Simulation summary

Task: estimate the HSE06 hybrid DFT result for PtPdSi4 in P4/mmm.
Answer: B0 153 GPa

Task: estimate the HSE06 hybrid DFT result for In2AsAlSb4 in Pm (remark: doubtful: it includes the strain energy of another functional's geometry).
Answer: E_f -0.06 eV per atom